DFT results

reaction Ir(EtCp)(chd)* → Ir(EtCp)* + chd* on Ir(100), chd: 1,3-cyclohexadiene | harmonic transition-state theory on rev-vdW-DF2 (remark: this method missed its lab check on barriers; an adsorbed state has a lower form, perhaps behind a barrier; a much lower path may exist; DFT didn't follow the whole path) | log10 k_f(200 °C) in s⁻¹: -13.7 | log10 k_f(300 °C) in s⁻¹: -9.1 | log10 k_f(400 °C) in s⁻¹: -5.9
reaction HfCp(NH)Cl3* + H* → HfCp(NH)Cl2* + HCl* on Hf/N-terminated HfN(100) | harmonic transition-state theory on rev-vdW-DF2 (remark: this method missed its lab check on barriers; only an estimate, as no saddle converged; a reactant or product has no intact minimum) | common logarithm of the rate constant of the forward reaction in s⁻¹ per site, at 200 °C and unit coverages: -22.2 | common logarithm of the rate constant of the forward reaction in s⁻¹ per site, at 300 °C and unit coverages: -15.9 | common logarithm of the rate constant of the forward reaction in s⁻¹ per site, at 400 °C and unit coverages: -11.5
Si2H6* → SiH3SiH2* + H* on Rh(111) at an hfac precoverage of 1.3 nm⁻², 1.57 nm² cell, hfac: hexafluoroacetylacetonate | harmonic transition-state theory on optB88-vdW//rev-vdW-DF2 (remark: the same calculation in rev-vdW-DF2 missed its lab check on clean surfaces' barriers; it may split as it lands; no saddle was found on the path; further bonds break past the saddle) | log10 k_f(200 °C) in s⁻¹: 12.8 | log10 k_f(300 °C) in s⁻¹: 13.0 | log10 k_f(400 °C) in s⁻¹: 13.1
bond scission in adsorbed CH3CH2C yielding CH3CHC* + H* on the Si/Ti-terminated (131) plane of the C54 polymorph of TiSi2 (Miller indices for a < b < c) | harmonic transition-state theory on r²SCAN+rVV10//rev-vdW-DF2 (remark: the same calculation in rev-vdW-DF2 missed its lab check on barriers) | log10 k_f(200 °C) in s⁻¹: 7.3 | log10 k_f(300 °C) in s⁻¹: 8.4 | log10 k_f(400 °C) in s⁻¹: 9.1 | log10 of the backward rate constant in site⁻¹ s⁻¹ at 300 °C and unit coverages: 9.8
the reaction Ru(C6H6)(tmm)* → Ru(C6H6)* + tmm* on Ru(0001) precovered with 10.1 H per nm², 1.59 nm² cell, tmm: trimethylenemethane | harmonic transition-state theory on rev-vdW-DF2 (remark: this method missed its lab check on clean surfaces' barriers; the barrier may be too high, as the path starts above the reactants' lowest state; the search may have missed a lower arrangement of the layer; the path may rise further; only an estimate, as no saddle converged; may be too fast, as any rise to the separated fragments isn't counted) | log10 k_f(200 °C) in s⁻¹: 4.4 | log10 k_f(300 °C) in s⁻¹: 5.8 | log10 k_f(400 °C) in s⁻¹: 6.9
reaction Mo(N(CH3)2)4* → Mo(N(CH3)2)3* + N(CH3)2* on Si-terminated tetragonal MoSi2(112) | harmonic transition-state theory on RPBE//rev-vdW-DF2 (remark: the barrier may be far too high, as the path may not begin at the reactant's lowest pose; no saddle, as the path falls straight to the products; further bonds break past the saddle) | log10 k_f(200 °C) in s⁻¹: 8.3 | log10 k_f(300 °C) in s⁻¹: 9.1 | log10 k_f(400 °C) in s⁻¹: 9.6 | log10 of the backward rate constant in site⁻¹ s⁻¹ at 300 °C and unit coverages: -16.8 | log10 of the probability of reaction per surface impingement from the gas at 300 °C: -12.9
elementary step C2H5* + * → CH3CH* + H* on Ni2Al3(10-11) with Al termination | harmonic transition-state theory on RPBE//rev-vdW-DF2 | log10 k_f(200 °C) in s⁻¹: -2.1 | log10 k_f(300 °C) in s⁻¹: 0.5 | log10 k_f(400 °C) in s⁻¹: 2.3 | log10 of the backward rate constant in site⁻¹ s⁻¹ at 300 °C and unit coverages: 0.1
reaction Ti(NH3)CpCl* → TiCpCl* + NH3* on N/Ti-terminated TiN(100) | harmonic transition-state theory on RPBE//rev-vdW-DF2 | log10 k_f(200 °C) in s⁻¹: 12.5 | log10 k_f(300 °C) in s⁻¹: 12.6 | log10 k_f(400 °C) in s⁻¹: 12.7 | log10 of the backward rate constant in site⁻¹ s⁻¹ at 300 °C and unit coverages: 9.1
the reaction Al(CH3)2Cl* → Al(CH3)Cl* + CH3* on Al/Rh-terminated RhAl(110) precovered with 3.0 PF3 per nm², 1.01 nm² cell | harmonic transition-state theory on RPBE//rev-vdW-DF2 (remark: may be too fast, as any rise to the separated fragments isn't counted; the reactant is unbound in this method, so this means little) | log10 k_f(200 °C) in s⁻¹: 12.1 | log10 k_f(300 °C) in s⁻¹: 12.2 | log10 k_f(400 °C) in s⁻¹: 12.3
reaction Al(CH3CH(CH2)CH3)3* → Al(CH3CH(CH2)CH3)2* + CH3CH(CH2)CH3* on Al/Ni-terminated NiAl(110) precovered with 1.8 dmap per nm², 1.64 nm² cell, dmap: 1-dimethylamino-2-propoxide | harmonic transition-state theory on rev-vdW-DF2 (remark: this method missed its lab check on clean surfaces' barriers; the layer rearranges into a higher form than its reference, and a lower one may exist; the search may have missed a lower arrangement of the layer; may be too fast, as any rise to the separated fragments isn't counted) | log10 k_f(200 °C) in s⁻¹: 3.7 | log10 k_f(300 °C) in s⁻¹: 4.8 | log10 k_f(400 °C) in s⁻¹: 5.6
reaction Nb(CH3)3Cl2* → Nb(CH3)2Cl2* + CH3* on Si-terminated NbSi2(10-12) precovered with 6.5 CH3 per nm², A = 1.53 nm² | harmonic transition-state theory on r²SCAN+rVV10//rev-vdW-DF2 (remark: the same calculation in rev-vdW-DF2 missed its lab check on clean surfaces' barriers; the surface itself rearranges; the barrier may be far too high, as the path may not begin at the reactant's lowest pose; the saddle has no imaginary mode on a rigid slab; the layer rearranges into a higher form than its reference, and a lower one may exist; may include a further rebuilding of the surface; may be too fast, as any rise to the separated fragments isn't counted) | log10 k_f(200 °C) in s⁻¹: -10.0 | log10 k_f(300 °C) in s⁻¹: -6.9 | log10 k_f(400 °C) in s⁻¹: -4.8
WOF4* dissociation into WOF3* and F* on the Si-terminated (112) surface of tetragonal WSi2 with 12.1 preadsorbed O atoms per nm², A = 1.24 nm² | harmonic transition-state theory on rev-vdW-DF2 (remark: this method missed its lab check on clean surfaces' barriers; the surface itself rearranges; an adsorbed state may be short-lived; it may split as it lands; the barrier may be too high, as the path starts above the reactants' lowest state; the layer rearranges into a higher form than its reference, and a lower one may exist; may include a further rebuilding of the surface; DFT didn't follow the whole path; an earlier saddle may be higher) | log10 k_f(200 °C) in s⁻¹: 1.6 | log10 k_f(300 °C) in s⁻¹: 3.5 | log10 k_f(400 °C) in s⁻¹: 4.9
cleavage reaction N2H4(a) → 2 NH2(a) on the C6H6-covered Mo(110) facet (1.7 C6H6 per square nanometre), A = 1.75 nm² | harmonic transition-state theory on rev-vdW-DF2 (remark: this method missed its lab check on clean surfaces' barriers) | log10 k_f(200 °C) in s⁻¹: 11.7 | log10 k_f(300 °C) in s⁻¹: 12.0 | log10 k_f(400 °C) in s⁻¹: 12.2 | log10 of the backward rate constant in site⁻¹ s⁻¹ at 300 °C and unit coverages: -13.5
the reaction Co(iPr-amd)2* → Co(iPr-amd)* + iPr-amd* on Co/Si-terminated CoSi(100) precovered with 10.2 H per nm², 1.56 nm² cell, iPr-amd: N,N'-diisopropylacetamidinate | harmonic transition-state theory on RPBE//rev-vdW-DF2 (remark: close to its periodic image, so may depend on the cell's size; only an estimate, as no saddle converged; may be too fast, as any rise to the separated fragments isn't counted; may be bound too weakly, as this method favours another spin; the reactant is unbound in this method, so this means little) | log10 k_f(200 °C) in s⁻¹: 13.0 | log10 k_f(300 °C) in s⁻¹: 13.1 | log10 k_f(400 °C) in s⁻¹: 13.1
reaction C2H5* → C2H4* + H* on Al-terminated D023-ZrAl3(110) | harmonic transition-state theory on RPBE//rev-vdW-DF2 | log10 k_f(200 °C) in s⁻¹: -0.3 | log10 k_f(300 °C) in s⁻¹: 1.9 | log10 k_f(400 °C) in s⁻¹: 3.5 | log10 of the backward rate constant in site⁻¹ s⁻¹ at 300 °C and unit coverages: 3.9
cyclo[CH(O)CH2CH2CHCHCH2CH2CH]* → cyclo[C(O)CH2CH2CHCHCH2CH2CH]* + H* on Pt(111) | harmonic transition-state theory on r²SCAN+rVV10//rev-vdW-DF2 (remark: the same calculation in rev-vdW-DF2 missed its lab check on barriers; the barrier may be far too high, as the top wasn't joined to the reactant; no saddle, as the path falls straight to the products) | log10 k_f(200 °C) in s⁻¹: 11.5 | log10 k_f(300 °C) in s⁻¹: 11.9 | log10 k_f(400 °C) in s⁻¹: 12.2 | log10 of the backward rate constant in site⁻¹ s⁻¹ at 300 °C and unit coverages: 1.7
dissociation of adsorbed CHCHC to adsorbed CHC and CH on Si-terminated HfSi(210) (lattice constants b < c < a) | harmonic transition-state theory on rev-vdW-DF2 (remark: this method missed its lab check on barriers) | log10 k_f(200 °C) in s⁻¹: -3.4 | log10 k_f(300 °C) in s⁻¹: -0.3 | log10 k_f(400 °C) in s⁻¹: 1.8 | log10 of the backward rate constant in site⁻¹ s⁻¹ at 300 °C and unit coverages: 4.6
CHOH(ads) → COH(ads) + H(ads) on RuAl(110) with mixed Al/Ru termination | harmonic transition-state theory on rev-vdW-DF2 (remark: this method missed its lab check on barriers; the saddle is mainly another motion than the bond's breaking) | log10 k_f(200 °C) in s⁻¹: 10.1 | log10 k_f(300 °C) in s⁻¹: 10.7 | log10 k_f(400 °C) in s⁻¹: 11.1 | log10 of the backward rate constant in site⁻¹ s⁻¹ at 300 °C and unit coverages: 3.3
surface reaction SiH3CH3_ad → SiH2CH3_ad + H_ad on Si-terminated Mo3Si(110) in the presence of 11.1 coadsorbed C per nm², A = 1.35 nm² | harmonic transition-state theory on optB88-vdW//rev-vdW-DF2 (remark: the same calculation in rev-vdW-DF2 missed its lab check on clean surfaces' barriers; the surface itself rearranges; the layer rearranges into a lower form than its reference; an adsorbed state may be short-lived; it may split as it lands; the layer has a lower arrangement that the search missed; counts from the reactant's rearranged layer; may include a further rebuilding of the surface) | log10 k_f(200 °C) in s⁻¹: 6.2 | log10 k_f(300 °C) in s⁻¹: 7.1 | log10 k_f(400 °C) in s⁻¹: 7.8
Mo(NH3)(PF3)4_ads → Mo(NH3)(PF3)3_ads + PF3_ads on Mo2N(001) (β phase, Mo/N surface termination) | harmonic transition-state theory on r²SCAN+rVV10//rev-vdW-DF2 (remark: the same calculation in rev-vdW-DF2 missed its lab check on barriers; only an estimate, as no saddle converged) | log10 k_f(200 °C) in s⁻¹: 9.4 | log10 k_f(300 °C) in s⁻¹: 9.9 | log10 k_f(400 °C) in s⁻¹: 10.2 | log10 of the backward rate constant in site⁻¹ s⁻¹ at 300 °C and unit coverages: -3.2
reaction CoCp(CO)2* → CoCp(CO)* + CO* on Si-terminated CoSi2(111) precovered with 16.1 Si per nm², A = 1.49 nm² | harmonic transition-state theory on RPBE//rev-vdW-DF2 (remark: may be too fast, as any rise to the separated fragments isn't counted; the reactant is unbound in this method, so this means little) | log10 k_f(200 °C) in s⁻¹: 6.2 | log10 k_f(300 °C) in s⁻¹: 7.5 | log10 k_f(400 °C) in s⁻¹: 8.4
the reaction AlH2(Cp)* → AlH2* + (Cp)* on Al/Co-terminated CoAl(110) | harmonic transition-state theory on RPBE//rev-vdW-DF2 (remark: an adsorbate's ring lies on the surface, and has nearly left its metal; the program warned about an electronic state) | log10 k_f(200 °C) in s⁻¹: 8.4 | log10 k_f(300 °C) in s⁻¹: 9.3 | log10 k_f(400 °C) in s⁻¹: 9.9
the reaction Ni(dmap)2* → Ni(CH3N(CH3)CH2C(CH3)O)(dmap)* + H* on Ni/Si-terminated NiSi(111) precovered with 3.9 CH3 per nm², 1.54 nm² cell, dmap: 1-dimethylamino-2-propoxide | harmonic transition-state theory on r²SCAN+rVV10//rev-vdW-DF2 (remark: the same calculation in rev-vdW-DF2 missed its lab check on clean surfaces' barriers; a bond is so stretched that an adsorbate may be little more than its pieces; the barrier may be far too high, as the path may not begin at the reactant's lowest pose; the layer rearranges into a higher form than its reference, and a lower one may exist; may be too fast, as any rise to the separated fragments isn't counted) | log10 k_f(200 °C) in s⁻¹: -20.1 | log10 k_f(300 °C) in s⁻¹: -14.0 | log10 k_f(400 °C) in s⁻¹: -9.7
AlClI3(ads) → AlClI2(ads) + I(ads) on Al/Cu-terminated η2-CuAl(001) in the b < c < a axis setting | harmonic transition-state theory on r²SCAN+rVV10//rev-vdW-DF2 (remark: the same calculation in rev-vdW-DF2 missed its lab check on barriers) | log10 k_f(200 °C) in s⁻¹: 12.1 | log10 k_f(300 °C) in s⁻¹: 12.1 | log10 k_f(400 °C) in s⁻¹: 12.1 | log10 of the backward rate constant in site⁻¹ s⁻¹ at 300 °C and unit coverages: 10.2